[HSE06 hybrid DFT] Ru2NiAl3 (No. 164): lowest optical-branch frequency at the BZ center (negative for an imaginary mode) = 204.9 1/cm
[DFT (PBEsol)] Ti5MoAu2 (No. 115): bulk modulus = 171 GPa
[PET-OMat-S (machine-learned potential)] FeIn2Si (P63/mmc) (remark: doubtful: it relaxed to a cell whose proportions differ from the given one's by over 8%): lowest optical-branch frequency at the BZ center (negative for an imaginary mode) = 60.30 1/cm
[SevenNet-l3i5 (machine-learned potential)] Ba2AlNbO6 (No. 225) (remark: without LO-TO splitting): highest-frequency Γ mode without LO–TO splitting = 731 1/cm
[DFT-LDA] Sc2N (P63mc), +1.2% biaxial strain in the (11-20) plane: calculated band-gap energy = 0.00 eV
[PET-OMat-S (machine-learned potential)] RbKHgP (P63mc): C11 = 23.73 GPa, C12 = 25.98 GPa, C13 = 9.81 GPa, C33 = 22.46 GPa, C44 = 9.74 GPa
[r2SCAN+rVV10] ScZrTaO6 (No. 102), -1.2% biaxial strain in the (001) plane: calculated band-gap energy = 3.91 eV
[HISS] Na2CdSnS4 (I-4), +1.12% shear strain between [110] and [001]: calculated band-gap energy = 3.50 eV
[HSE06+D3(BJ)] H3F2 (No. 1), at 3 GPa: calculated minimum direct energy gap = 10.73 eV
[PBE0] smithsonite (ZnCO3) (R-3c), -3% biaxial strain in the (11-20) plane, other dimensions held: calculated band-gap energy = 6.63 eV
[DFT (PBEsol)] In4P2AsSb (I-42m): formation energy = -0.14 eV atom⁻¹
[r2SCAN meta-GGA] KRbSrCd2S4 (No. 8): largest normal-mode wavenumber at the simulation cell's Brillouin-zone center = 298.5 1/cm, E_mix (ref. Rb2SrCd2S4 and K2SrCd2S4, both C2/m) = 1.053 meV per atom